Simulation summary

Q: What does r2SCAN+rVV10 give for a selenium-on-sulfur substitution (site 1 of 4) in cesium chromium sulfide CsCr5S8 in C2/m (1/16 substitution) (remark: not the ground state)?
A: The net μ_spin per cell is 30 μB and the max. atomic spin moment ms is 2.924 μB.

Q: What does GGA-PBEsol give for a phosphorus-on-selenium substitution (next to 4 Cd) in Cd3Hg3S4Se2 in P3m1 (1/6 substitution) (remark: doubtful)?
A: The net μ_spin per cell is 0.308 μB and the max. atomic spin moment ms is 0.042 μB.

Task: estimate the SCAN result for a platinum-on-lead substitution in rock salt PbSe in Fm-3m (6.25% Pt substitution) (remark: doubtful).
Answer: net μ_spin per cell 2 μB and max. atomic spin moment ms 0.820 μB

Q: What does optB88-vdW give for a neutral C vacancy (site 3 of 3) in CsNiC3N3S3 in P21/c (44-atom cell) (remark: doubtful: the moment doesn't fit the electron count, so bands are partly filled on this k-mesh)?
A: The net μ_spin per cell is 7.836 μB and the max. atomic spin moment ms is 1.409 μB.